Calculated properties

harmonic transition-state theory on optB88-vdW//rev-vdW-DF2 predicts that the surface reaction HCHO_ads → HCO_ads + H_ads on Ru(0001) with 5.9 × 10¹⁴ cm⁻² of preadsorbed CH3 (1.02 nm² surface supercell) (remark: the same calculation in rev-vdW-DF2 missed its lab check on clean surfaces' barriers; any barrier to entering the layer is left out) has a log10(sr) at 300 °C, with sr the reactive sticking coefficient without blocking by the layer of 0.0.